DFT results

1. densified amorphous SiO2, reaction Si-O + NH3 → Si-NH2 + H-O of one molecule with one Si-O bond, at one 1.62 Å bond picked as typical, with the attacked Si bonded to 4 O, and the leaving O to 2 Si at an angle of 125° to the bond, with the molecule beside it, before it reacts: r²SCAN+rVV10 (remark: the glass is a bond-switching model; other bonds change too) distance between the attacked Si and the leaving O 1.59 angstrom, Si–N distance (attacked atom to the molecule's N) 3.20 angstrom, distance between the attacking molecule's nitrogen and the transferring hydrogen 1.01 angstrom, r(leaving O···transferred H) 2.46 angstrom